First-principles data

When a near-interface O vacancy complexed with 2 F atoms at a-SiO2/β-Ga2O3(-201) (β-Ga2O3, 1.0 Å from interface 1) is calculated with DFT-HSE06 (remark: one site in one model; this method missed its lab check), the (+1/0) charge transition level above the VBM of β-Ga2O3 is 0.87 eV.
We ran HISS on N on O's site near the interface of amorphous Al2O3 on β-Ga2O3(-201) (β-Ga2O3, 3.3 Å from interface 1) (remark: one site in one model; the same calculation in HSE06 missed its lab check) and found that its (+2/0) charge transition level above the VBM of β-Ga2O3 is 2.30 eV and its (0/-1) charge transition level above the VBM of β-Ga2O3 is 3.59 eV.